Computed values

At the MACE-MPA-0 (machine-learned potential) level, SSe$_7$Sn$_4$ (No. 156) (remark: doubtful: it includes the strain energy of another functional's geometry) shows a heat of formation of -0.34 eV/atom.
At the GGA-PBEsol level, CoCu$_{10}$Ni (No. 12) shows an electronic density of states near the Fermi level (within about 0.4 eV) of 0.630 states/eV per atom, a spin polarization near the Fermi level of -33.79 %, a shear modulus (VRH average) of 66.60 GPa, an isotropic Young's modulus in the Voigt–Reuss–Hill (VRH) scheme of 177.6 GPa, a Γ-point frequency of the computational cell's topmost phonon branch of 276.4 cm-1 and a largest atomic spin magnetic moment of 1.270 μ_B.
According to PET-OMat-S (machine-learned potential), Al$_2$AsGa$_2$Sb$_3$ (No. 160) has a volume of 28.6 Å³/atom.
At the LDA level, NSn$_2$Zn (No. 12) shows a volume of 17.1 Å³/atom.
At the optB86b-vdW level, RaS$_2$ (No. 15) ((001) biaxial strain, ε = +0.8%) shows a computed band gap E$_g$ of 1.81 eV.
According to vdW-DF2, HfS$_4$Se$_2$V$_2$ (No. 164) has a heat of formation of -1.12 eV/atom.
At the GGA-PBEsol level, CNbTi (No. 8) shows a heat of formation of -0.62 eV/atom.
At the r²SCAN level, TaVB4 (P6/mmm) shows an electronic density of states near the Fermi level (within about 0.2 eV) of 0.374 states/eV per atom, an unscreened plasma energy averaged over polarisation directions of 6.636 eV, a ħω_p,ab of 6.802 eV, a Drude plasma energy ħω_p along the c axis of 6.292 eV, a ρ$_{0λ}$ averaged over transport directions of 7.183 10⁻¹⁶ Ω m² and an in-plane ρ$_0$ × λ (⊥ c) of 6.824 10⁻¹⁶ Ω m².
According to HSE06, F$_6$NiSn (No. 148) (uniaxially strained by -1% along [0001]) has a computed band gap E$_g$ of 5.37 eV.
According to WC, Nb$_3$Pd$_8$Ti (No. 71) (remark: doubtful: it includes the strain energy of another functional's geometry) has an E$_{mix}$ (ref. NbPd$_2$ and TiPd$_2$, both I4/mmm) of -7.129 meV/atom.
According to HISS, ClEuO (No. 166) has a largest atomic spin magnetic moment of 5.949 μ_B.
According to HSE06, stannite Ag$_2$S$_4$SnZn ((001) biaxial strain, ε = +1.5%) has a unit cell dimension a of 5.597 Å, a c of 12.00 Å, a density ρ of 4.665 g/cm³, a nearest-neighbor distance averaged over all atoms of 2.437 Å, a minimum first-shell coordination distance d$_{min}$ of Ag of 2.566 Å and a longest Ag–X distance (X = first-shell neighbor) of 2.566 Å. Experiment gives unstrained Ag2S4SnZn (pirquitasite, I-4) a density of 4.822 g/cm³ (X-ray density, natural mineral). Experiment gives unstrained Ag2S4SnZn (pirquitasite, stannite type, I-42m) a = 5.786, c = 10.829 Å.
At the GGA-PBEsol level, LaNiPtSn (No. 160) shows a ρ$_{0λ}$ averaged over transport directions of 13.55 10⁻¹⁶ Ω m², an in-plane ρ$_0$ × λ (⊥ c) of 10.80 10⁻¹⁶ Ω m², a ρλ product along [001] of 27.53 10⁻¹⁶ Ω m², a ν$_{VRH}$ of 0.344, a longitudinal sound velocity v$_l$ (polycrystalline) of 3.675 km/s and a polycrystalline transverse sound velocity of 1.793 km/s.
According to HSE06, As$_3$Ga$_2$PSb$_2$ (No. 25) has an electronic density of states near the Fermi level (within about 0.2 eV) of 0.342 states/eV per atom.
At the HISS level, NiTa$_3$ (No. 223) shows a ν$_{VRH}$ of 0.291, a longitudinal sound velocity v$_l$ (polycrystalline) of 4.885 km/s, a polycrystalline transverse sound velocity of 2.650 km/s and a θ$_D$ from the mean sound velocity of 348.2 K.
According to r²SCAN, Ba2Ni3 (P-3m1) has a density ρ of 5.380 g/cm³, a nearest-neighbor distance averaged over all atoms of 2.541 Å, a unit cell dimension a of 4.166 Å, a c of 9.253 Å and an average first-shell bond length around the Ba site of 2.721 Å.